the gas-phase reaction CF3 → CF2 + F
functional: CCSD(T)//PBE0-D3(BJ)
bond dissociation enthalpy at 298 K: 345.7 kJ/mol

gas-phase reaction SF2 → SF + F
functional: ωB97M(2)//PBE0-D3(BJ)
remark: not checked against measurements
bond dissociation enthalpy at 298 K: 371.9 kJ/mol

gas-phase reaction Ir(allyl)(chd) → Ir(chd) + allyl, chd: 1,3-cyclohexadiene
functional: ωB97M-V//PBE0-D3(BJ)
remark: not checked against measurements
bond dissociation enthalpy at 298 K: 406.7 kJ/mol
Gibbs energy of reaction at 298 K and 1 bar: 349 kJ/mol
Gibbs energy of reaction at 500 K and 1 bar: 309 kJ/mol
Gibbs energy of reaction at 700 K and 1 bar: 268 kJ/mol

gas-phase reaction Zn(SiH3)Cl → Zn(SiH3) + Cl
functional: PBE0-D3(BJ)
bond dissociation enthalpy at 298 K: 441.3 kJ/mol
reaction entropy at 298 K and 1 bar: 136 J/(mol K)

gas-phase reaction ReBr2 → ReBr + Br
functional: ωB97M-V//PBE0-D3(BJ)
remark: a ground state's spin is unsure
bond dissociation enthalpy at 298 K: 378.4 kJ/mol
Gibbs energy of reaction at 298 K and 1 bar: 341 kJ/mol
Gibbs energy of reaction at 500 K and 1 bar: 313 kJ/mol
Gibbs energy of reaction at 700 K and 1 bar: 285 kJ/mol

gas-phase reaction TeMe2 → TeMe + Me
functional: ωB97M(2)//PBE0-D3(BJ)
remark: spin-orbit coupling is treated only roughly
bond dissociation enthalpy at 298 K: 225.2 kJ/mol

gas-phase reaction ReF3 → ReF2 + F
functional: r2SCAN-D4//PBE0-D3(BJ)
bond dissociation enthalpy at 298 K: 455.9 kJ/mol

gas-phase reaction Al(CF3)Cl2 → Al(CF3)Cl + Cl
functional: PBE0-D3(BJ)
remark: not checked against measurements
bond dissociation enthalpy at 298 K: 472.0 kJ/mol
reaction entropy at 298 K and 1 bar: 132 J/(mol K)